Simulation summary

At the rSCAN level, Sr₂CN₂H₂ (P3̄m1) shows a directional harmonic mean hole mass ⟨1/m_h*⟩⁻¹ of 1.355 m_e.
At the TASK level, ZrTiO₄ (P4̄2₁m) (-1% uniaxial strain along [001]) shows a directional harmonic mean hole mass ⟨1/m_h*⟩⁻¹ of 3.017 m_e.
At the r2SCAN+D3(BJ) level, Cr2S3Se (P3m1) (remark: doubtful: the gap is so narrow that the bands may be inverted) shows a directional harmonic mean hole mass ⟨1/m_h*⟩⁻¹ of 2.092 m_e.
According to DFT (PBEsol), Mg3Al2Se6 (R3) has a directional harmonic mean hole mass ⟨1/m_h*⟩⁻¹ of 1.392 m_e, a G_H of 14.83 GPa, a polycrystalline Young's modulus (Hill) of 38.75 GPa, an elastic stiffness c11 of 49.52 GPa and an elastic stiffness c12 of 21.93 GPa.
At the LAK level, Rh₄BiP₃S₄ (P1) (P1 order with 42% unlike pairs) shows a directional harmonic mean hole mass ⟨1/m_h*⟩⁻¹ of 0.533 m_e.
According to rVV10, C₉H₈BrNO₂ (P1̄) (at 8 GPa) has a directional harmonic mean hole mass ⟨1/m_h*⟩⁻¹ of 0.715 m_e.
At the r2SCAN meta-GGA level, InAl₄As₄Sb (R3m) (-0.5% biaxial strain in the (0001) plane) shows a directional harmonic mean hole mass ⟨1/m_h*⟩⁻¹ of 0.267 m_e, an E_strain of 0.595 meV per atom and a mean in-plane stress (negative in compression) of -0.748 GPa.
At the r2SCAN+D3(BJ) level, Tl2O (R-3m) (+1.5% uniaxial strain along [11-20], other dimensions held) (remark: doubtful) shows a directional harmonic mean hole mass ⟨1/m_h*⟩⁻¹ of 0.258 m_e.
At the DFT (PBEsol) level, RbCaClBr₂ (Cmcm) shows a directional harmonic mean hole mass ⟨1/m_h*⟩⁻¹ of 1.202 m_e, a G_H of 10.68 GPa, a polycrystalline Young's modulus (Hill) of 27.50 GPa, a ν_VRH of 0.287 and a longitudinal sound velocity v_l (polycrystalline) of 3.244 km/s.
According to DFT (PBEsol), Zn6SSe2Te3 (Aem2) has a directional harmonic mean hole mass ⟨1/m_h*⟩⁻¹ of 0.205 m_e, a G_H of 26.69 GPa, a polycrystalline Young's modulus (Hill) of 69.46 GPa, an ω_max(Γ) of the simulation cell of 287.1 1/cm, an energy relative to the ordered Pmm2 structure of -1.049 meV per atom and a ν_VRH of 0.301.
According to SCAN+rVV10, tetragonal SrHfO3 (I4/mcm) (-1.5% uniaxial strain along [110]) (remark: doubtful) has a directional harmonic mean hole mass ⟨1/m_h*⟩⁻¹ of 2.327 m_e.
At the DFT (PBEsol) level, anatase HfO₂ (remark: doubtful) shows a directional harmonic mean hole mass ⟨1/m_h*⟩⁻¹ of 1.061 m_e.
At the DFT-LDA level, C₁₉H₁₄F₆N₂ (P1̄) (at 0.5 GPa) shows a directional harmonic mean hole mass ⟨1/m_h*⟩⁻¹ of 3.257 m_e.
At the HSE06+D3(BJ) level, C6H7N3O3 (P21/c) (+0.8% biaxial strain in the (001) plane) (remark: doubtful) shows a directional harmonic mean hole mass ⟨1/m_h*⟩⁻¹ of 5.115 m_e.
At the MGGAC level, CdHg2ZnTe4 (P-4m2) shows a directional harmonic mean hole mass ⟨1/m_h*⟩⁻¹ of 0.226 m_e.
According to DFT (PBEsol), GdCuF₆ (R3̄m) (remark: doubtful) has a directional harmonic mean hole mass ⟨1/m_h*⟩⁻¹ of 1.419 m_e.
According to r2SCAN meta-GGA, Na3Ba3As2Bi (P-62m) (at 4.5 GPa) has a directional harmonic mean hole mass ⟨1/m_h*⟩⁻¹ of 0.290 m_e.
According to HSE06+D3(BJ), C₄H₉P₇ (P2₁/m) (remark: doubtful) has a directional harmonic mean hole mass ⟨1/m_h*⟩⁻¹ of 1.830 m_e.
According to rVV10, NaLa₂O₃H (Immm) has a directional harmonic mean hole mass ⟨1/m_h*⟩⁻¹ of 2.551 m_e.
At the rev-vdW-DF2 level, Hf₄SnS₇Se₃ (P3m1) shows a directional harmonic mean hole mass ⟨1/m_h*⟩⁻¹ of 0.310 m_e.
According to TASK, Hf2Sn3S4Se6 (P3m1) has a directional harmonic mean hole mass ⟨1/m_h*⟩⁻¹ of 0.339 m_e.
According to r2SCAN meta-GGA, MgHg2ZnTe4 (R3m) has a directional harmonic mean hole mass ⟨1/m_h*⟩⁻¹ of 0.122 m_e.
At the DFT (PBEsol) level, BaLa₂PbO₆ (R3̄) shows a directional harmonic mean hole mass ⟨1/m_h*⟩⁻¹ of 1.056 m_e and a median of the energy distribution of optical transitions of 7.070 eV.
According to r2SCAN meta-GGA, Ba₂CaB₂O₆ (R3̄m) has a directional harmonic mean hole mass ⟨1/m_h*⟩⁻¹ of 1.606 m_e.
According to r2SCAN+rVV10, SnGe₃Se₂Te₂ (R3m) has a directional harmonic mean hole mass ⟨1/m_h*⟩⁻¹ of 0.183 m_e.
At the r2SCAN+rVV10 level, rhombohedral BiFeO3 (R3c) (+5.4% shear strain between [1-100] and [11-20]) (remark: doubtful) shows a directional harmonic mean hole mass ⟨1/m_h*⟩⁻¹ of 5.248 m_e.
According to DFT (PBEsol), TiGeO₄ (Cmmm) (on the lattice of ZrGeO4) has a directional harmonic mean hole mass ⟨1/m_h*⟩⁻¹ of 1.792 m_e.
According to revTPSS, Al₂Sn₂O₇ (C2/c) (remark: doubtful) has a directional harmonic mean hole mass ⟨1/m_h*⟩⁻¹ of 1.631 m_e.
At the r2SCAN-L level, C15H10Se2 (P-1) shows a directional harmonic mean hole mass ⟨1/m_h*⟩⁻¹ of 5.672 m_e.
According to PBEsol+D3(BJ), SiC (P3m1) (-2% uniaxial strain along [1-100]) has a directional harmonic mean hole mass ⟨1/m_h*⟩⁻¹ of 0.634 m_e. Experiment gives unstrained SiC (4H, P63mc) a hole mass of 1 m_e (density-of-states).
At the GLLB-SC level, AlAsO₄ (C222₁) shows a directional harmonic mean hole mass ⟨1/m_h*⟩⁻¹ of 3.575 m_e.
At the r2SCAN+SOC level, Pb₅ZnSTe₅ (P3m1) shows a directional harmonic mean hole mass ⟨1/m_h*⟩⁻¹ of 1.056 m_e.